According to rev-vdW-DF2, CoCp2 adsorbed on Co/Si-terminated CoSi(100) precovered with 10.2 H per nm² (lateral cell area: 1.56 nm²) (remark: this method missed its lab check on clean surfaces; includes a transfer of charge that depends on the cell, and is probably overstated) has an E_ads (negative if bound) of -1.22 eV.
At the HSE level, W on Hf's site next to interstitial H in monoclinic HfO2 in P21/c (charge 0, spin 1/2, about C1 symmetry, nucleus: Hf with 7 O at 2.06 to 2.25 Å, 3.5 Å from the atom with the most spin) shows a spin density integrated over the atom's Voronoi cell of 0.002 electrons and a d contribution to the site's PAW-sphere spin magnetisation of 0.002 electrons.
At the binary-encounter-Bethe (BEB) theory on G0W0 levels//ωB97X-D3(BJ) level, gaseous MoO2Cl2(AsH3) (name: (arsine)dichlorodioxomolybdenum) (remark: not checked against measurements) shows a total electron impact ionisation cross-section at 12 eV of 0.270 Å², a total electron impact ionisation cross-section at 15 eV of 2.25 Å², a total electron impact ionisation cross-section at 20 eV of 6.80 Å², a total electron impact ionisation cross-section at 30 eV of 12.9 Å², a total electron impact ionisation cross-section at 50 eV of 17.8 Å² and a total electron impact ionisation cross-section at 70 eV of 18.9 Å².
According to r²SCAN ΔSCF on HSE06 geometries, an O atom (bonded to 2 Si at 1.60 to 1.63 Å with an angle of 154°; 4.2 Å from the defect's centre; 0.3 Å into the amorphous SiO2 from the interface) at a Si vacancy with added 3 H (charge -1; 3.3 Å into the Si from the interface) in a stack of SiO2 on Si(001) (model 3) (remark: atoms' shifts narrowly missed their lab check; one small model of the interface) has an E_B − ⟨E_B⟩ for O 1s (average taken inside the amorphous SiO₂ without the defect) of -1.25 eV.